Simulation summary

When wurtzite AlN with Zn on 12.5% of the cation sites and compensating vacancies on 4.17% of the N sites (stress-free, one quasi-random Al42Zn6N46 cell) is calculated with r2SCAN (remark: not checked against measurements), the lattice constant a is 3.135 Å and the lattice constant c is 5.024 Å. When self-trapped holes (a peroxide at charge +2) in amorphous In-Ga oxide (In:Ga = 1:2) (on atoms within a few Å of an O site at the top of the valence band, originally bonded to Ga at 1.84 Å, Ga at 1.87 Å, Ga at 1.89 Å) is calculated with r2SCAN (remark: a learned potential made the glass; not checked against measurements, and a related check on crystals missed; a single hole may be bound too weakly; one site in one model; the holes would rather be in the valence band), the transition level below conduction band (+1/0) is 2.00 eV and the transition level above valence band (+1/0) is -0.02 eV. When gaseous BMe2(OtBu) is calculated with PBE0-D3(BJ), the B-C distance (centre to ligand) is 1.580 Å, the B-O distance (centre to ligand) is 1.357 Å, the intrinsic atomic orbital charge on the central B is 0.47 e and the Bader charge on the central B is 2.12 e. When the elementary step NH3* + F* → NH2* + HF* on Ir(211) is calculated with harmonic transition-state theory on r2SCAN+rVV10//rev-vdW-DF2 (remark: the same calculation in rev-vdW-DF2 missed its lab check on barriers; a lower minimum lies just before the saddle), the log10 of the forward rate constant in s⁻¹ (200 °C, per site at unit coverages) is 3.9, the log10 of the forward rate constant in s⁻¹ (300 °C, per site at unit coverages) is 5.5 and the log10 of the forward rate constant in s⁻¹ (400 °C, per site at unit coverages) is 6.6. We ran LAK on r2SCAN geometries on an O atom (bonded to 2 Ga and 2 Zn; 2.69 Å from the defect) at interstitial H (charge +1; as a hydroxyl; nearest metals Zn at 2.2 Å, Zn at 2.4 Å, Zn at 2.4 Å, Ga at 2.6 Å and Zn at 2.8 Å) in In-Ga-Zn oxide (amorphous, 1:3:6 metal atomic ratio) (remark: such values missed their lab check; a learned potential made the glass; includes a lasting rearrangement of the glass) and found that its quadrupole coupling C_Q of ¹⁷O is -2.60 MHz. We ran harmonic transition-state theory on rev-vdW-DF2 on the reaction SiHI2* → SiHI* + I* on Si-terminated ZrSi2(021) (axes c < a < b) (remark: this method missed its lab check on barriers) and found that its log10 of the forward rate constant in s⁻¹ (200 °C) is 12.5, its log10 of the forward rate constant in s⁻¹ (300 °C) is 12.5, its log10 of the forward rate constant in s⁻¹ (400 °C) is 12.5 and its log10 of the backward rate constant in s⁻¹ (300 °C, per site at unit coverages) is 4.5. When Mn interstitial migration in diamond cubic elemental silicon (Fd-3m, No. 227) (path: the lowest for long-range travel, charge +1) is calculated with r2SCAN (remark: this method missed its lab check), the lowest principal value of the saddle's elastic dipole less the ground state's orientation average (positive if it expands the crystal) is 2.1 eV, the middle principal value of the saddle's elastic dipole less the ground state's orientation average (positive if it expands the crystal) is 3.5 eV and the highest principal value of the saddle's elastic dipole less the ground state's orientation average (positive if it expands the crystal) is 6.5 eV. We ran ωB97M-V//PBE0-D3(BJ) on the gas-phase reaction AlH2(OSiMe3) → AlH2 + OSiMe3 (remark: not checked against measurements) and found that its bond dissociation enthalpy at 298 K is 566.9 kJ/mol, its Gibbs energy of reaction at 298 K and 1 bar is 523 kJ/mol, its Gibbs energy of reaction at 500 K and 1 bar is 491 kJ/mol and its Gibbs energy of reaction at 700 K and 1 bar is 459 kJ/mol. When a freestanding 2.9-nm-thick (110)-oriented thin film of Mo (molybdenum) (Im-3m, No. 229) (13 layers of atoms, upper face decorated with ordered nitrogen adatoms at an areal density of 7.1 nm⁻²) is calculated with PBEsol on rescaled r2SCAN geometries, the density of states at the Fermi level (per atom of the conductor) is 0.610 states/(eV atom). When the etch step (*O)3SiF + H2O(g) + H2O(g) → (*O)2SiF(OH) + *OH + H2O(g) (H2O breaking the Si-O back bond, with a second H2O as the proton's relay) on amorphous SiO2 with 4.1 OH per nm² (at the Si that starts bonded to F at 1.58, O at 1.60, O at 1.61 and O at 1.63 Å, whose 1.61 Å bond breaks, 1.45 nm² cell) is calculated with RPBE//r2SCAN+rVV10 (remark: r2SCAN+rVV10 missed its lab check on barriers; a higher saddle may lie on the way; one patch of a glass that a learned potential made; one site of one small amorphous model; other bonds change too; the reference surface relaxed to a lower form; the surface is metastable, as it has a lower form), the activation barrier (from the adsorbed state) is 0.90 eV, the transition-state energy (relative to the separated reactants) is 0.45 eV and the reverse barrier (from the adsorbed products) is 1.85 eV. We ran r2SCAN+rVV10 on the reaction MoCl5 → MoCl4* + Cl* on wz-CoO(0001) with 5.7 bridging OH nm⁻², as a model of the native oxide on cobalt (supercell area of 1.40 nm²) (remark: other bonds change too) and found that its Mo-O distance at the transition state (a bond that the reaction forms) is 1.72 Å, its Cl-Co distance at the transition state (a bond that the reaction forms) is 2.25 Å, its Mo-Cl distance at the transition state (a bond that the reaction breaks) is 3.45 Å, its lower bound on the transition state's imaginary frequency is 47 cm-1 and its zero-point correction to the transition-state energy (relative to the separated reactants) is 0.03 eV. We ran r2SCAN on a Pd_i center in diamond-cubic germanium and found that its distance from the Pd atom to its nearest neighbour, Ge (charge 0) is 2.46 Å. When Pd3Be (Cmcm, No. 63) (r²SCAN meta-GGA geometry, axes labelled b, c, a from longest to shortest) is calculated with HSE06, the ballistic conductance per area (across the (001) plane) is 0.550 ×10¹⁵ S/m², the ballistic conductance per area (across the (100) plane) is 0.726 ×10¹⁵ S/m², the ballistic conductance per area (across the (010) plane) is 0.578 ×10¹⁵ S/m², the ballistic conductance per area (across the (110) plane) is 0.702 ×10¹⁵ S/m², the ballistic conductance per area (across the (101) plane) is 0.691 ×10¹⁵ S/m² and the ballistic conductance per area (across the (011) plane) is 0.537 ×10¹⁵ S/m². When the ClOF⁻ + O dissociation channel of electron attachment to an isolated ClO2F molecule is calculated with PBE0-D3(BJ)//ωB97X-D3(BJ) (remark: not checked against measurements), the thermochemical threshold energy at 0 K is 0.12 eV. We ran RPBE//rev-vdW-DF2 on the elementary step *BCl → *B + *Cl on Rh(211) and found that its activation barrier from the adsorbed reactant is 0.24 eV. We ran PBEsol on Ir_4 cluster on the clean IrO2(110) surface (most stable structure located, not reacted with the substrate) (remark: the same calculation in r2SCAN+rVV10 missed its lab check; may include a change of the surface itself; the thin slab distorts) and found that its binding energy per atom against isolated adatoms (positive if bound) is 1.84 eV, its energy to detach one atom as an isolated adatom is 3.14 eV, its energy per atom relative to the bulk metal is 1.81 eV, its binding energy per atom against free atoms (positive if bound) is 6.57 eV and its energy to split into adsorbed clusters of 2 and 2 atoms is 2.71 eV. When the removal of one surface atom as InCl3(g) on initially bare amorphous InGaZnO4, after adsorbing 6.0 HCl per nm² (1.16 nm² cell) is calculated with RPBE//r2SCAN+rVV10 (remark: not checked against measurements; a rebuilt layer, which a real surface needn't reach; an upper bound; one patch of a glass that a learned potential made), the removal energy (at the easiest site found, with any ligands taken from the surface) is 1.13 eV. We ran optB88-vdW//rev-vdW-DF2 on the reaction Sc(C2H5)I2* + H* → ScI2* + C2H6* on Al/Sc-terminated Al3Sc(111) (remark: this method puts whole depositions too far uphill) and found that its reaction energy (each species adsorbed separately) is 0.12 eV. We ran HSE06 on oxygen interstitial in a-Ga2O3 (site hosting a peroxo group at defect charge 0, each O bound to two Ga (1.93, 2.05 Å for one and 1.85, 2.02 Å for the other), Fermi level at the bottom of the conduction band, with respect to 1/2 O2) (remark: a learned potential made the glass; not checked against measurements, and a related check on crystals missed; one site in one model) and found that its formation energy (charge 0) is 1.27 eV and its formation energy (charge -2) is -2.36 eV. When a free-standing ZrO2 slab (parent phase: polar orthorhombic Pca21, orientation: (101), cation layers: 8) (top and bottom surfaces each with 2 adsorbed H2O per 37 Å² cell, polar direction c) is calculated with r2SCAN+rVV10 (remark: not checked against measurements; it may have no barrier to the lower form; only metastable), the mean cation Bader charge in cation layer 1 (counted from the polarization's positive face) is 2.67 e, the mean cation Bader charge in cation layer 2 (counted from the polarization's positive face) is 2.67 e, the mean cation Bader charge in cation layer 3 (counted from the polarization's positive face) is 2.68 e, the mean cation Bader charge in cation layer 4 (counted from the polarization's positive face) is 2.68 e, the mean cation Bader charge in cation layer 5 (counted from the polarization's positive face) is 2.68 e and the mean cation Bader charge in cation layer 6 (counted from the polarization's positive face) is 2.68 e. When adsorbed SiHCl3 on hydroxylated alpha-Al2O3(0001), 15.3 bridging OH/nm² (0.73 intact molecules per nm²) is calculated with r2SCAN+rVV10 (remark: not checked against measurements), the adsorption energy (negative if bound) is -0.48 eV. When the gas-phase reaction MoO2(OMe)2 → MoO2(OMe) + OMe is calculated with a collision-limit estimate on r2SCAN-D4//PBE0-D3(BJ) (remark: not checked against measurements), the log10 of an upper bound on the high-pressure rate constant in s⁻¹ (200 °C) is -24.7, the log10 of an upper bound on the high-pressure rate constant in s⁻¹ (300 °C) is -17.0 and the log10 of an upper bound on the high-pressure rate constant in s⁻¹ (400 °C) is -11.6. When the gas-phase reaction AlMe2(NHMe) → AlHMe2 + HN=CH2 is calculated with r2SCAN-D4//PBE0-D3(BJ) (remark: not checked against measurements), the reaction enthalpy at 298 K is 211.2 kJ/mol. When a Zn atom (bonded to 5 O; 2.75 Å from the defect) at interstitial H (charge +1; as a hydroxyl; nearest metals In at 2.5 Å, In at 2.7 Å, In at 2.7 Å, In at 2.7 Å and Zn at 2.7 Å) in amorphous In-Ga-Zn oxide (In:Ga:Zn = 2:2:1) is calculated with HSE06 on r2SCAN geometries (remark: such values missed their lab check; a learned potential made the glass; includes a lasting rearrangement of the glass), the quadrupole coupling C_Q of ⁶⁷Zn is -14.3 MHz. We ran HSE06 on r2SCAN geometries on the APB on (110) in GaP (gallium monophosphide) (F-43m, No. 216) (electron-doped to 10×10²⁰ free carriers/cm³, after lateral sliding from ideal registry) (remark: not checked against measurements; the cell has little or no gap) and found that its fault energy is 554 mJ/m². We ran r2SCAN+rVV10//rev-vdW-DF2 on the elementary step CCCCC* → CCCC* + C* on the Al-terminated (110) surface of γ-phase TiAl (remark: not checked against measurements; the slab's lower magnetic state isn't used) and found that its reaction energy (each species adsorbed separately) is 0.43 eV. When an O atom (bonded to 3 In; to 4 In without the defect; 3.52 Å from the defect) at interstitial H (charge +1; as a hydroxyl; nearest metals In at 2.7 Å, In at 2.8 Å, In at 2.8 Å, Ga at 3.0 Å and In at 3.2 Å) in amorphous InGaO_x (In/Ga = 3/1) is calculated with r2SCAN (remark: not checked against measurements; a learned potential made the glass; includes a lasting rearrangement of the glass; without the cell's charged background, about 0.2 eV higher per unit of positive charge; with the core hole its sign may differ), the initial-state O 1s binding-energy shift (relative to its element's mean in the defect-free film) is -0.54 eV and the initial-state O 1s binding-energy shift (relative to the same atom without the defect) is 0.12 eV. We ran RPBE on r2SCAN geometries on the (111) superlattice intrinsic stacking fault in Cu3Au (Pm-3m, No. 221) (R = 1/3[-1-12]) (remark: the same calculation in r2SCAN missed its lab check) and found that its fault energy is 48.3 mJ/m². When the dissociation of adsorbed BHCl2 into adsorbed BCl2 and H on Ru(0001) is calculated with r2SCAN+rVV10//rev-vdW-DF2 (remark: not checked against measurements), the reaction energy (each species adsorbed separately) is 0.03 eV. We ran r2SCAN+rVV10 on tetragonal (P42/nmc) Hf0.5Zr0.5O2 with Nb on 12.5% of the cation sites and compensating vacancies on 3.12% of the cation sites (stress-free, one quasi-random Zr14Hf13Nb4O64 cell) (remark: this method missed its lab check; the tetragonal cell is distorted, and is tetragonal only on average; linear only in small fields) and found that its mean static permittivity (at fixed strain) is 44.9, its lowest principal static permittivity (at fixed strain) is 20.8, its middle principal static permittivity (at fixed strain) is 55.0 and its highest principal static permittivity (at fixed strain) is 58.9. We ran DLPNO-CCSD(T)/CBS//B3LYP-D4 plus ωB97M-V/SMD solvation on HF2⁻-induced splitting of Si(OH)3-OSiH3 (SiO2 model cluster) at its Si–O bond under aqueous conditions (no further explicit waters, etchant at 1 mol/L, associative path) (remark: this method missed its lab check; with so few waters the separated reactants lie too high, so the etchant seems too reactive) and found that its Gibbs energy barrier at 25 °C (largest rise from the reactants or any minimum reached first) is 35.8 kJ/mol and its log10 of the Eyring rate per bond in s⁻¹ (25 °C, 1 mol/L of etchant) is 6.5. When the decomposition of adsorbed SiHF2 to adsorbed SiHF and adsorbed F on the silicon-terminated (10-11) face of hexagonal MoSi2 is calculated with optB88-vdW//rev-vdW-DF2 (remark: the same calculation in rev-vdW-DF2 missed its lab check; the surface itself rearranges; a pose with a barely broken bond is lower), the activation barrier from the adsorbed reactant is 0.01 eV.